First-principles data

- 4H-SiC (P63mc), silicon–titanium defect pair (Si(C)–Ti(Si)), 4H polytype, charge +3, spin 1/2, on the quasi-cubic site of C and the quasi-cubic site of Si, about Cs symmetry, nucleus: Si with 4 C at 1.85 to 1.92 Å, 2.81 Å from the atom with the most spin, mean of 2 alike: DD-PBE0 on HSE06 geometries (remark: the ground state is unsure; the isotropic part lacks core polarization) ²⁹Si isotropic hyperfine coupling constant -10.8 MHz, A_dip(²⁹Si) (A∥ = A_iso + 2A_dip) -0.38 MHz
- diamond cubic Si, bismuth–vacancy pair (Bi(Si)–V(Si)), charge 0, spin 1/2, about Cs symmetry, nucleus: Si with 3 Si at 2.34 to 2.35 Å and 1 Bi at 2.71 Å, 4.57 Å from the atom with the most spin: PBEsol on HSE06 geometries (remark: the ground state is unsure; may be spin-contaminated; rough, as it's sensitive to the k-mesh; the isotropic part lacks core polarization) ²⁹Si isotropic hyperfine coupling constant 8.56 MHz, A_dip(²⁹Si) (A∥ = A_iso + 2A_dip) 3.24 MHz
- β-Si3N4, hafnium–silicon defect pair (Hf(Si)–Si(N)), charge 0, spin 1/2, on the N site with 3 Si at a mean 1.74 Å, about C1 symmetry, nucleus: Si with 4 N at 1.71 to 1.73 Å, 5.14 Å from the atom with the most spin: DD-PBE0 on HSE06 geometries (remark: the isotropic part lacks core polarization) ²⁹Si isotropic hyperfine coupling constant -10.9 MHz, A_dip(²⁹Si) (A∥ = A_iso + 2A_dip) -0.86 MHz
- zinc blende SiGe, mercury dopant on a silicon site, an ordered alloy, charge -1, spin 1/2, about Cs symmetry, nucleus: Si with 4 Ge at 2.39 to 2.41 Å, 6.15 Å from the atom with the most spin, mean of 2 alike: PBEsol on HSE06 geometries (remark: sensitive to the k-mesh; the isotropic part lacks core polarization) ²⁹Si isotropic hyperfine coupling constant -10.8 MHz, A_dip(²⁹Si) (A∥ = A_iso + 2A_dip) -3.49 MHz
- zircon (ZrSiO4), oxygen–silicon divacancy (V(O)–V(Si)), charge -3, spin 1/2, about Cs symmetry, nucleus: Si with 4 O at 1.63 to 1.64 Å, 2.93 Å from the atom with the most spin: r2SCAN on HSE06 geometries (remark: the isotropic part lacks core polarization) ²⁹Si isotropic hyperfine coupling constant -39.2 MHz, A_dip(²⁹Si) (A∥ = A_iso + 2A_dip) -0.60 MHz
- α-quartz SiO2 (P3221), hafnium–tin defect pair (Hf(Si)–Sn(Si)), charge -1, spin 1/2, about C1 symmetry, nucleus: Si with 4 O at 1.59 to 1.64 Å, 3.03 Å from the atom with the most spin: HSE (remark: a lower, rearranged state exists; the isotropic part lacks core polarization) ²⁹Si isotropic hyperfine coupling constant 7.61 MHz, A_dip(²⁹Si) (A∥ = A_iso + 2A_dip) -0.51 MHz